Ti4O5 (I4/m), tungsten atom occupying a titanium lattice site, 1 in 16; PET-MAD-S 1.6 (machine-learned potential); substitution energy 4.13 eV
Ba2PdAg3Sb4 (P-4m2), Pb substituting for Ag (4-fold site), 1 in 12; SevenNet-l3i5 (machine-learned potential); substitution energy 0.54 eV
Nb3In (Pm-3n), sodium atom occupying an indium lattice site, 1 in 8; HSE06 hybrid DFT; substitution energy 3.69 eV
Fr2AgInCl6 (Fm-3m), bromine atom occupying a chlorine lattice site, 1 in 24; DFT (PBEsol); substitution energy 0.31 eV
Sc3ZnO (P63/m), carbon atom occupying an oxygen lattice site, 1 in 6; SevenNet-l3i5 (machine-learned potential); substitution energy 4.47 eV
zinc-blende AlSb, sodium atom occupying an aluminum lattice site, 1 in 16; DFT (PBEsol); substitution energy 1.68 eV
Pd (Fm-3m), substitutional germanium impurity, 1 in 27; r²SCAN-L (remark: doubtful: it includes the strain energy of another functional's geometry); substitution energy -1.48 eV
Cr2B (I4/mcm), Ga substituting for B, 1 in 8; HSE06 hybrid DFT (remark: doubtful: it includes the strain energy of another functional's geometry); substitution energy 3.82 eV
CsPbBr3 (Cmcm), S substituting for Br (4-fold site), 1 in 18; r²SCAN+rVV10 (remark: doubtful); substitution energy 2.53 eV
Ca2CdAsSb (Cmc21), copper atom occupying a cadmium lattice site, 1 in 6; DFT-LDA (remark: doubtful: it includes the strain energy of another functional's geometry); substitution energy 0.62 eV
GeSi3 (P3m1), aluminum atom occupying a silicon lattice site (site 3 of 6), 1 in 24; PET-OMat-S (machine-learned potential); substitution energy 0.63 eV
Al8P7As (Amm2), gallium atom occupying an aluminum lattice site (site 6 of 6), 1 in 16; DFT (PBEsol); substitution energy 0.37 eV